First-principles data

When the reaction [C4H9S]* + RuCpEt(CO)2 → Et* + [C4H9S]Ru(C5H5)(CO)2 (RuCpEt(CO)2 = dicarbonyl(cyclopentadienyl)(ethyl)ruthenium) at a full inhibitor layer of butanethiol (bound by BuSH → C4H9S* + ½ H2; 6.1 per nm²), less one molecule per cell, on bare copper(111) (supercell area 1.48 nm², p_gas = 10 Pa) is calculated with transition-state theory on r2SCAN+rVV10 (remark: not checked against measurements; from a constrained structure, not a true saddle; the final products' energy is unknown; with estimated vibrations), the log10 of the net rate per site in s⁻¹, ignoring competing reactions (150 °C) is -45.7, the log10 of the net rate per site in s⁻¹, ignoring competing reactions (250 °C) is -37.3 and the log10 of the net rate per site in s⁻¹, ignoring competing reactions (350 °C) is -31.6.

We ran transition-state theory on optB88-vdW//r2SCAN+rVV10 on the reaction [C5H14NSi]* + Cu(hfac)2 → hfac* + [C5H14NSi]Cu(hfac)* (Cu(hfac)2 = bis(hexafluoroacetylacetonato)copper) at a full inhibitor layer of (dimethylamino)trimethylsilane (bound by SiMe3(NMe2) → SiC5H14N* + ½ H2; 1.9 per nm²) on bare ruthenium(0001) (supercell area 1.57 nm², p_gas = 10 Pa) (remark: not checked against measurements; from a constrained structure, not a true saddle; the adsorbed precursor is ionized, so this holds only at about one per cell; the product can fall back, so it assumes a further step that takes 1 s; with estimated vibrations) and found that its log10 of the net rate per site in s⁻¹, ignoring competing reactions (150 °C) is 2.6, its log10 of the net rate per site in s⁻¹, ignoring competing reactions (250 °C) is 1.6 and its log10 of the net rate per site in s⁻¹, ignoring competing reactions (350 °C) is -1.3.

When the reaction Hf(NMe2)4 → HfC8H24N4(H)* (in which the surface's O-H bond parts, with what it took from the surface in brackets; Hf(NMe2)4 = tetrakis(dimethylamido)hafnium) at a full inhibitor layer of isopropanol (bound by iPrOH + OH* → C3H7O* + H2O; 5.0 per nm²) on amorphous HfO₂ with 6.7 OH/nm² (supercell area 1.19 nm², p_gas = 10 Pa) is calculated with transition-state theory on rev-vdW-DF2//r2SCAN+rVV10 (remark: not checked against measurements; one patch of a glass that a learned potential made; with estimated vibrations), the Arrhenius activation energy of the reaction from the adsorbed state (250 °C) is 2.18 eV, the log10 of the rate constant of the reaction from the adsorbed state in s⁻¹ (250 °C) is -11.1 and the log10 of the forward rate per site in s⁻¹, ignoring the reverse reaction (250 °C) is -21.1.

When the reaction Ru(tmm)(CO)3 → Ru(tmm)(CO)2* + CO* (Ru(tmm)(CO)3 = tricarbonyl(trimethylenemethane)ruthenium) at a full inhibitor layer of butanoic acid (bound by nPrCOOH → C4H7O2* + ½ H2; 5.6 per nm²) on bare (100) face of TiN (supercell area 1.78 nm², p_gas = 10 Pa) is calculated with transition-state theory on r2SCAN+rVV10 (remark: not checked against measurements; from a constrained structure, not a true saddle; its electronic state is in doubt; with estimated vibrations), the Arrhenius activation energy of the reaction from the adsorbed state (250 °C) is 4.62 eV, the log10 of the prefactor of the reaction from the adsorbed state in s⁻¹ (250 °C) is 11.3 and the log10 of the rate constant of the reaction from the adsorbed state in s⁻¹ (250 °C) is -33.3.